DFT results

With r²SCAN, we obtain for C1 Ge1 Hf1 Nb1 (P-3m1, #164) (biaxially strained by -1.2% in the (11-20) plane) an ε⊥ (normal to the (11-20) plane) of 1.084 %.